Calculated properties

Formula	Space group	Functional	Density [g/cm³]	Decomposition energy (negative if stable) [meV atom⁻¹]	E_coh per atom [eV/atom]
Cs₂NaVO₄	P2₁/m	r²SCAN	4.33	-33	4.69